Computed values

| Crystal | Case | Theory | Remark | Result |
|---|---|---|---|---|
| non-crystalline Si3N4 with areal densities of 4.3 fluorine atoms/nm² and 4.3 NH groups/nm² | etch step (*N)2(*NH)SiF + HF(g) → (*N)2SiF2···*NH2 (HF adding across the Si-N back bond (to *NH)), at the Si that starts bonded to F at 1.59, N at 1.69, N at 1.80 and N at 1.84 Å, 1.16 nm² cell | r²SCAN+rVV10 | one patch of a glass that a learned potential made; one site of one small amorphous model; the surface is metastable, as it has a lower form | highest occupied level of the slab relative to the vacuum level before reaction -6.24 eV; pre-reaction lowest unoccupied energy level of the slab with respect to vacuum -2.20 eV; change Δp in the outward component of the cell's electric dipole moment from the starting surface to the activated complex -0.21 e Å; TS Hirshfeld charge (reacting Si atom) 0.56 e |
| amorphous Si2N2O with 1.7 NH2, 3.4 OH and 3.4 NH per nm² | reaction NH2* + H2S → SH* + NH3 (surface group's replacement), 1.18 nm² cell | r²SCAN+rVV10 | one patch of a glass that a learned potential made | highest occupied level of the slab relative to the vacuum level before the reaction -5.59 eV; lowest unoccupied energy level of the starting slab with respect to vacuum -1.15 eV; change in outward electric dipole moment per cell on forming the activated complex from the unreacted surface -0.24 e Å; net Hirshfeld charge on the reacting Si centre at the saddle point 0.53 e |
| α-cristobalite SiO2(101) surface with 4.9 single silanol groups/nm² | reaction O-GaMe2* + N2O → O-GaMe(OMe)* + N2 (oxidant's insertion; following O-H* + GaMe3 → O-GaMe2* + CH4; the grafted Ga is bonded to one O and one OH of the surface), 1.63 nm² cell | r²SCAN+rVV10 | - | highest occupied level of the slab relative to the vacuum level before the reaction -6.75 eV; lowest unoccupied energy level of the starting slab with respect to vacuum -1.49 eV; change in outward electric dipole moment per cell on forming the activated complex from the unreacted surface 0.16 e Å; net Hirshfeld charge on the reacting Ga centre at the saddle point 0.45 e |
| H-terminated Si0.5Ge0.5(100)-(2×1) with one H per dimer atom | etch step (*Ge)(*Si)(*SiH)GeH + H2O2(g) → (*Ge)(*Si)GeH(OH) + *SiH(OH) (H2O2 breaking the Ge-Si dimer bond), at the Ge that starts bonded to H at 1.54, Si at 2.40, Si at 2.46 and Ge at 2.44 Å, whose 2.46 Å bond breaks, 1.22 nm² cell | r²SCAN+rVV10 | its k-points omit Γ, so the gap may be too wide; one random arrangement of the alloy | highest occupied level of the slab relative to the vacuum level before reaction -5.06 eV; pre-reaction lowest unoccupied energy level of the slab with respect to vacuum -3.38 eV; slab HOMO energy vs. vacuum after reaction, with any gas-phase product removed -5.06 eV; E_LUMO − E_vac of the slab (after the step, any gaseous product desorbed) -3.35 eV |
| 2×1-reconstructed silicon (001) surface passivated with hydrogen | reaction Si(SiH3)4(g) + H* → Si(SiH3)3* + SiH4(g) (exchange with a surface group; the two bonds swap partners) at a surface Si atom, 2.36 nm² cell | r²SCAN+rVV10 | its k-points omit Γ, so the gap may be too wide | highest occupied level of the slab relative to the vacuum level before the reaction -5.38 eV; lowest unoccupied energy level of the starting slab with respect to vacuum -3.40 eV; energy of the slab's highest occupied state with respect to vacuum after reaction and desorption of any gaseous byproduct -5.39 eV |
| bare (010) surface of β-Ga2O3 | etch step HBr(g) → Br (on 2 Ga) + H (on 1 O) (HBr splitting its H-Br bond, starting over Ga and O), 1.37 nm² cell | r²SCAN+rVV10 | the surface is metastable, as it has a lower form | highest occupied level of the slab relative to the vacuum level before reaction -6.44 eV; pre-reaction lowest unoccupied energy level of the slab with respect to vacuum -4.57 eV; change Δp in the outward component of the cell's electric dipole moment from the starting surface to the final state with products adsorbed 0.14 e Å |
| GaN(10-10), with one F on each top Ga and one H on each top N | etch step *Ga + *NH + HCl(g) + H2O(g) → *Ga-Cl + *NH-H + H2O(g) (HCl splitting its H-Cl bond over Ga and NH, with H2O as the proton's relay), 0.99 nm² cell | r²SCAN+rVV10 | - | highest occupied level of the slab relative to the vacuum level before reaction -8.09 eV; pre-reaction lowest unoccupied energy level of the slab with respect to vacuum -5.20 eV; change Δp in the outward component of the cell's electric dipole moment from the starting surface to the activated complex 0.20 e Å |
| α-Al2O3(0001) bearing 15.3 bridging OH per nm² (hydroxylated) | reaction O-InMe2* + H2O → O-InMe(OH)* + CH4 (co-reactant's ligand exchange; following O-H* + InMe3 → O-InMe2* + CH4; the grafted In is bonded to one O and one OH of the surface), 1.37 nm² cell | r²SCAN+rVV10 | - | energy of the slab's highest occupied state with respect to vacuum after reaction and desorption of any gaseous byproduct -5.47 eV; E_LUMO of the reacted slab vs. vacuum (any gas-phase product removed) -0.98 eV; shift in the cell's dipole toward the vacuum after the step and purge of any gaseous product, referenced to the pre-step surface -0.11 e Å |
| otherwise pristine AlAs(110) surface | reaction H* + H* → H2(g) (recombinative desorption) at two bonded surface atoms (Al-H and As-H), 1.36 nm² cell | r²SCAN+rVV10 | its k-points omit Γ, so the gap may be too wide | highest occupied level of the slab relative to the vacuum level before the reaction -5.81 eV; lowest unoccupied energy level of the starting slab with respect to vacuum -3.89 eV; energy of the slab's highest occupied state with respect to vacuum after reaction and desorption of any gaseous byproduct -5.81 eV |
| bare wurtzite ZnO(10-10) | reaction SiCl4 → SiCl3* + Cl* (dissociative adsorption), 1.34 nm² cell | r²SCAN+rVV10 | - | highest occupied level of the slab relative to the vacuum level before the reaction -5.91 eV; lowest unoccupied energy level of the starting slab with respect to vacuum -4.68 eV; surface-normal dipole change per cell (outward positive), from the surface before the step to the adsorbed products -0.05 e Å |
| germanium (100) surface in the 2×1 reconstruction with one hydrogen atom at each end of every dimer | etch step (*Ge)2GeBr2 + HBr(g) → (*Ge)GeBr3 + *GeH (HBr breaking the Ge-Ge back bond; once the site has reacted with 1 HBr), 1.28 nm² cell | r²SCAN+rVV10 | its k-points omit Γ, so the gap may be too wide | highest occupied level of the slab relative to the vacuum level before reaction -5.23 eV; pre-reaction lowest unoccupied energy level of the slab with respect to vacuum -3.74 eV; slab HOMO energy vs. vacuum after reaction, with any gas-phase product removed -5.46 eV; E_LUMO − E_vac of the slab (after the step, any gaseous product desorbed) -4.12 eV |